formula; symmetry; measured; theory; electron band mass [m₀]
Cs3HI2; P4/mmm, no. 123; -; PBE+D3; 0.54
B-niobium pentoxide; -; Nb2O5 (α): electron mass 4 m_e (oxygen-deficient, n-type, Seebeck effect); PBEsol; 1.21